| crystal | case | theory | remark | depth of the thermodynamic transition level ε(+2/0) below the CBM, using the most stable site for each charge [eV] |
|---|---|---|---|---|
| vacant O site in low-density amorphous InGaZnO4 (mass density 5.53 g/cm³) | 168-atom cell, configuration 2 | HSE06 (relaxed in HSE06) | a learned potential made the glass; not checked against measurements; the RPA puts such levels lower in energy | -0.08 |